We ran transition-state theory on r²SCAN+rVV10 on one Ar atom in Ga2O3 glass (at the bottleneck in one periodic cell, closest contact 2.48 Å between Ar of the gas and Ga of the glass, opening centred 2.05 Å from the nearest atom of the undisturbed structure) (remark: not checked against measurements; a learned potential made the glass; bonds of the glass change; one of the path's saddles is unconfirmed, so the barrier may be too low; a lower path may be missing; uncertain by an order of magnitude or more; a real film may be far more permeable) and found that its log10 of the permeability in mol/(m s Pa) (that cell's, dilute gas, 25 °C) is -82.3, its log10 of the permeability in mol/(m s Pa) (that cell's, dilute gas, 200 °C) is -57.2 and its log10 of the permeability in mol/(m s Pa) (that cell's, dilute gas, 400 °C) is -44.4.
We ran transition-state theory on r²SCAN+rVV10 on one H2O molecule in ZrSiO4 glass (at one cell's bottleneck, in a ring of 4 Zr, 3 Si and 7 O atoms, centred 2.29 Å from the nearest atom of the undisturbed glass, closest contact H to O 1.90 Å) (remark: not checked against measurements; a learned potential made the glass; for the intact gas, which may also react with the glass; uncertain by an order of magnitude or more; a real film may be far more permeable) and found that its log10 of the permeability in mol/(m s Pa) (that cell's, dilute gas, 200 °C) is -14.0, its log10 of the permeability in mol/(m s Pa) (that cell's, dilute gas, 400 °C) is -14.4 and its log10 of the permeability in mol/(m s Pa) (that cell's, dilute gas, 900 °C) is -14.7.